Simulation summary

shandite-type Pd₃Tl₂S₂
functional: r2SCAN
density: 9.30 g/cm³
energy above competing phases: -20 meV/atom
cohesive energy: 3.62 eV/atom
states at Fermi level: 0.49 per eV per atom

Sc3TaN4 (P63/mmc)
functional: r2SCAN
volume: 11.0 Å³/atom

K₆MgCl₈ (potassium magnesium chloride) (P6₃/mmc)
functional: r2SCAN
electronic permittivity by r2SCAN: 2.20

Nb4As3Se (P-6m2), (10-10) surface
functional: r2SCAN
surface energy: 1.77 J/m2

Mg₂AlN₂ (magnesium aluminum nitride) (P3̄m1)
functional: r²SCAN+rVV10
density: 2.86 g/cm³
energy above competing phases: 216 meV/atom
cohesive energy: 4.33 eV/atom
states at Fermi level: 0.17 per eV per atom

TlGeTe₂(0 1 1) surface (P2₁/c)
functional: r²SCAN+rVV10
ionization energy: 4.69 eV

elpasolite Cs₂KBiF₆(1 0 0) surface, alternative termination
functional: r²SCAN+rVV10
surface energy: 0.40 J/m2

YSi₃O (P3̄m1)
functional: r²SCAN+rVV10
formation energy: -1.42 eV/atom

RbGaSb4 (Pnma)
functional: r²SCAN+rVV10
net magnetic moment: 0.00 μB/atom

PdScO2 (R-3m), (01-12) surface
functional: PBEsol
work function: 4.65 eV

MgI₂ (magnesium iodide) (Ibam), (1 0 0) surface plane
functional: r²SCAN+rVV10
surface energy: 0.10 J/m2

intermetallic Hf₂TiPt₃Zn₃(1 2 0) surface (Pnma)
functional: r2SCAN
surface energy: 1.67 J/m2